{"compound": "gas-phase reaction [Y(SH)3]2 → 2 Y(SH)3", "method": "a collision-limit estimate on PBE0-D3(BJ)", "remark": "not checked against measurements", "log10 of an upper bound on the high-pressure rate constant in s⁻¹ (200 °C)": -10.0, "log10 of an upper bound on the high-pressure rate constant in s⁻¹ (300 °C)": -4.7, "log10 of an upper bound on the high-pressure rate constant in s⁻¹ (400 °C)": -1.1}
{"compound": "amorphous InGaZnO4", "system": "O atom (neighbours Ga at 1.82 Å (which has 4 O), In at 2.10 Å (4 O), In at 2.11 Å (6 O)), defect-free, quenched sample 7", "method": "LAK ΔSCF on r2SCAN geometries", "remark": "not checked against measurements; a learned potential made the glass", "core-level O 1s binding-energy shift (relative to its element's mean in the defect-free film) [eV]": -0.27}
{"compound": "aqueous conversion of [Ni(HO2)2(H2O)4] (octahedral, triplet, ligand bound by 2 O, protonated at O ×2) to [Ni(HO2)(H2O2)(OH)(H2O)3] (octahedral, triplet, ligand bound by 2 OH, protonated at O and coordinated O ×2)", "system": "balanced by liquid water; ligand, in any protonation state: peroxide", "method": "LC-ωPBE-D3(BJ)/SMD//B3LYP-D4 with no outer waters", "remark": "not checked against measurements", "standard Gibbs energy change at 25 °C [kJ/mol]": 4.6}
{"compound": "amorphous InGaO_x (In/Ga = 1/2)", "system": "O atom (bonded to 3 Ga; to 1 In and 2 Ga without the defect; 2.35 Å from the defect) at an O vacancy holding one H (charge +1; as H on metal; the missing O was bonded to 4 Ga; nearest metals Ga at 1.8 Å, Ga at 2.0 Å, Ga at 2.2 Å, Ga at 2.2 Å and Ga at 3.3 Å)", "method": "r2SCAN meta-GGA", "remark": "such values missed their lab check; a learned potential made the glass", "quadrupole coupling C_Q of ¹⁷O [MHz]": -3.43, "field-gradient asymmetry η": 0.80}